DFT results

* tetragonal Ca2TiO4 (#139): hybrid DFT (HSE06) computed smallest direct gap 3.798 eV
* tetragonal Sr4CaZn (#123): rev-vdW-DF2 volume 42 Å³/atom
* Ti2Ni4CdGa (P4/mmm): HSEsol computed band gap 0.0 eV
* orthorhombic CuBiTe3 (#36): DFT (PBEsol) density 6.953 g/cm³, mean distance to the nearest neighbour 2.690 Å, lattice constant a 4.385 Å, lattice constant b 19.51 Å, lattice constant c 7.319 Å, mean distance from the Bi site to its 6 nearest neighbours 3.140 Å
* trigonal ordered MoS0.5Te1.5 (#156), +1% equibiaxial strain in (0001): hybrid DFT (HSE06) computed band gap 0.0 eV
* tetragonal SnPtS4 (#115): PET-OMat-S (machine-learned potential) formation energy -0.4 eV/atom
* Co2Pt (P-3m1): WC density of states within about 0.2 eV of the Fermi level 0.838 states/eV per atom, mean Fermi velocity 4.038 10⁵ m/s, spin polarisation near the Fermi level -57.72 %, largest spin moment on one atom 1.800 μB
* rhombohedral ScTi2VO6 (#146), R3-ordered, unlike-pair fraction 25%: DFT (r2SCAN) lattice constant a 5.150 Å, lattice constant c 14.12 Å, density 4.419 g/cm³, mean distance to the nearest neighbour 1.982 Å
* orthorhombic SiNiGe (#62): DFT (PBEsol) computed band gap 0.0 eV
* tetragonal Hg4Ag5 (#139): OFR2 computed band gap 0.0 eV
* tetragonal Sc2NiGa (#123): MACE-MPA-0 (machine-learned potential) (remark: without LO-TO splitting) highest zone-center phonon frequency 209 cm-1
* trigonal NbWZr2S8 (#156), P = 1 GPa: HSE06+D3(BJ) volume 19 Å³/atom
* triclinic InSbS3Se (#1): hybrid DFT (HSE06) elastic Debye temperature 152.8 K
* trigonal AuPd2CuSn2 (#156), +0.5% [1-100] uniaxial strain: hybrid DFT (HSE06) computed band gap 0.0 eV
* tetragonal Cd8Ge (#139): hybrid DFT (HSE06) volume 22 Å³/atom
* C4H6N4O3Se2 (P-1): HSE06+D3 lattice constant a 5.473 Å, lattice constant b 8.980 Å, lattice constant c 9.577 Å, density 2.413 g/cm³, mean distance to the nearest neighbour 1.257 Å, shortest distance from O to its first shell of neighbours 1.235 Å
* cubic Pt7Ag (#225): BEEF-vdW volume 16 Å³/atom
* tetragonal Fe5Sn2Ge (#139): PBEsol+DMFT largest lasting moment of a d shell in the paramagnet 2.413 μB, largest instantaneous moment of a d shell 2.642 μB
* InSe (I4/mmm), -2% biaxial strain in the (110) plane: DFT (PBEsol) volume 24 Å³/atom
* tetragonal Ba5Bi2OS (#123): DFT (r2SCAN) elastic Debye temperature 192.2 K
* Co2NiMoO6 (R3): DFT (PBEsol) density 6.459 g/cm³, mean distance to the nearest neighbour 1.910 Å, lattice constant a 4.848 Å, lattice constant c 13.96 Å, mean distance from the Co site to its 6 nearest neighbours 1.973 Å
* W2N3 (P63/mmc), at 3 GPa: rVV10 density of states within about 0.2 eV of the Fermi level 0.397 states/eV per atom
* Ba3Sr2CaPd3Ag3 (C2), +2% biaxial strain in the (100) plane, other dimensions held: DFT (PBEsol) density of states within about 0.4 eV of the Fermi level 0.514 states/eV per atom, energy relative to the unstrained cell 5.582 meV/atom, mean in-plane stress, positive in tension 1.437 GPa
* hexagonal V4AuAlB2 (#187), in the V4AuAlC2 lattice: DFT (r2SCAN) elastic constant C33 362.3 GPa, elastic constant C44 117.3 GPa, Poisson's ratio (Hill average) 0.277, longitudinal speed of sound in a polycrystal 6.814 km/s, transverse speed of sound in a polycrystal 3.786 km/s, elastic Debye temperature 546.6 K
* cubic Ag7Al (#225): PET-OMAD-S (machine-learned potential) (remark: without LO-TO splitting) highest zone-center phonon frequency 195 cm-1
* monoclinic Ga4Al2N5As (#8): DFT (r2SCAN) density 5.204 g/cm³, mean distance to the nearest neighbour 1.970 Å, lattice constant a 12.26 Å, lattice constant b 3.294 Å, lattice constant c 7.822 Å, β of the conventional cell 105.0 °
* Hf5N4 (I4/m): optB88-vdW computed band gap 0.0 eV
* Nb2MoTe6 (C2/m): OFR2 (remark: doubtful) density of states within about 0.2 eV of the Fermi level 0.337 states/eV per atom
* tetragonal CaRhCoP2 (#119): DFT (PBEsol) elastic constant C13 86.88 GPa, elastic constant C33 235.9 GPa, elastic constant C44 90.32 GPa, largest spin moment on one atom 0.441 μB, Poisson's ratio (Hill average) 0.246, longitudinal speed of sound in a polycrystal 6.232 km/s
* ScCu2Zn (P4/mmm), P4/mmm order with 33% unlike pairs: RPA@r²SCAN energy relative to the Fm-3m order 68.97 meV/atom
* cubic Sr2ZrTaO6 (#225): MACE-MPA-0 (machine-learned potential) longitudinal speed of sound in a polycrystal 6.286 km/s, transverse speed of sound in a polycrystal 3.326 km/s, elastic Debye temperature 459.2 K
* tetragonal Au2InBi (#123), -2.25% [100] uniaxial strain: vdW-DF-C09 density of states within about 0.2 eV of the Fermi level 0.437 states/eV per atom